## tetragonal Ta4Sr3KO12(211) surface (P4/mmm)
r²SCAN results
surface formation energy: 1.32 J m-2

## Rb2AuAl5Sb6 (P-4m2)
r²SCAN results
magnetic moment per atom: 0.00 μB/atom

## hexagonal RuSe (P63/mmc)
r²SCAN results
theoretical density: 9.07 g/cm³
energy relative to the most stable decomposition products: 369 meV per atom
E_coh per atom: 4.44 eV atom⁻¹
Fermi-level density of states: 0.66 per eV per atom

## orthorhombic Sn2CdO5 (Cmcm)
HSE results
calculated band gap Eg: 2.14 eV

## CsAuSi2Cl6 (Pa-3)
r²SCAN results
bulk modulus: 8 GPa

## monoclinic Sc4Se5S (C2/m)
r²SCAN results
remark: without scattering by electrons
a-axis lattice thermal conductivity at 300 K (r2SCAN, phonon BTE): 2.95 W/m·K
BTE-calculated b-direction phonon thermal conductivity κph at 300 K in r2SCAN: 5.55 W/m·K
phonon thermal conductivity along the c axis at 300 K from r2SCAN Boltzmann transport calculations: 2.06 W/m·K
isotopically pure average lattice thermal conductivity at 300 K (r2SCAN, BTE): 3.56 W/m·K
lattice thermal conductivity along the most conductive direction at 300 K (BTE, r2SCAN): 5.55 W/m·K

## tetragonal Ga2ZnSiN4(112) surface (I-42m)
r²SCAN results
remark: may be polar
surface formation energy: 2.69 J m-2

## monoclinic PbGeS2 (P21/c), temperature: 600, bands: hse06, carriers: electrons, doping: 19
strained cells' stresses (r²SCAN+rVV10) results
longitudinal modulus used as AMSET input: 64 GPa

## LaHfZr4GeNbO16 (P21)
r²SCAN results
calculated minimum vertical gap between the valence and conduction bands: 4.08 eV

## cubic AlCo2Ge (Fm-3m)
r²SCAN results
bulk modulus: 197 GPa

## orthorhombic BaGeO7Te2 (Ama2)
DD-r²SCANH with spin-orbit coupling results
calculated band gap Eg: 4.32 eV

## Mg4RhPd (I422)
r²SCAN results
magnetic moment per atom: 0.00 μB/atom